LDA (VWN) run on L12 TaCo3 (Pm-3m, cubic), (111) surface, 4.1 Å thick film (remark: doubtful: it includes the strain energy of another functional's geometry) finished: surface energy γ = 3.14 J/m²
LDA (VWN) run on CoCu (P-3m1, trigonal), (10-10) surface, 8.6 Å thick film (remark: doubtful: it includes the strain energy of another functional's geometry) finished: surface energy γ = 2.39 J/m²
PBEsol run on MoO2 (Fd-3m, cubic), (001) surface, 4.1 Å thick film finished: surface energy γ = 0.42 J/m²
SevenNet-0 (machine-learned potential) run on ordered Ta0.5Nb0.5P (Pmm2, orthorhombic), (010) surface, 11.6 Å thick film finished: surface energy γ = 2.06 J/m²
r2SCAN run on Ti2NbCN2 (Imm2), (010) surface, 8.6 Å film finished: surface energy γ = 1.60 J/m²
r2SCAN run on ordered In0.5Al0.5P0.5Sb0.5 (R3m, rhombohedral), (11-20) surface, 6.4 Å thick film finished: surface energy γ = 0.68 J/m²
PET-OMAD-S (machine-learned potential) run on ordered Hf0.25Ti0.75N (C2/m, monoclinic), (010) surface, 7.7 Å thick film finished: surface energy γ = 2.94 J/m²
PET-OMat-S (machine-learned potential) run on HfVSi4 (Amm2, orthorhombic), (010) surface, 7.1 Å thick film finished: surface energy γ = 1.68 J/m²
MEAM (force field) run on zinc-blende AlN, (110) surface, 20.1 Å thick film finished: surface energy γ = 1.80 J/m²
PBE run on TaNbN2 (Amm2), (100) surface, 10.3 Å film finished: surface energy γ = 3.00 J/m²
PBE+D3 run on tetragonal CsO2, (100) surface, 6.7 Å thick film finished: surface energy γ = 0.31 J/m²
LDA run on TlInSe2 (I4/mcm), (101) surface, 5.1 Å film finished: surface energy γ = 0.31 J/m²
PBEsol run on Zr2N (P42/mnm, tetragonal), (001) surface, 4.9 Å thick film finished: surface energy γ = 2.38 J/m²
r2SCAN run on Cd4S3Te (R-3m), (11-20) surface, 9.7 Å film finished: surface energy γ = 0.60 J/m²
PBE run on CsSbF6 (R-3), (11-20) surface, 8.2 Å film finished: surface energy γ = 0.07 J/m²
LDA run on silver subfluoride (Ag2F), (11-20) surface, 5.9 Å thick film (remark: doubtful: it includes the strain energy of another functional's geometry) finished: surface energy γ = 1.01 J/m²